Computed values

Within linear response in PBEsol, ScAg2Al [No. 225] is found to have an electron-phonon coupling λ of 0.34.
SrAuSi3 [I4mm] was studied in linear response in r2SCAN, where its electron-phonon coupling λ equals 0.50.
Within linear response in PBEsol, Li2AgGe2 [No. 141] is found to have an electron-phonon coupling λ of 0.30.
Within linear response in PBEsol, La2Cu [No. 12] is found to have an electron-phonon coupling λ of 1.10.